Calculated properties

1. S in place of one Al atom 5.3 Å below the Al-terminated Al3Ta(110) surface: RPBE on rescaled rev-vdW-DF2 geometries (remark: the same calculation in rev-vdW-DF2 missed its lab check on pure metals) energy to replace one aluminum atom with sulfur, using gaseous H2S minus H2 as the source and solid aluminum as the sink 2.14 eV
2. surface dissociation step CH2NH* + * → CH2N* + H* on Co/Si-terminated CoSi(100): rev-vdW-DF2 (remark: not checked against measurements) reaction energy for separately adsorbed reactants and products 0.56 eV